Simulation summary

With PBE+D4, we obtain for trigonal Se (P3<sub>2</sub>21) a relative energy E<sub>rel</sub> (reference: P3121 structure) of 0.00 meV/atom.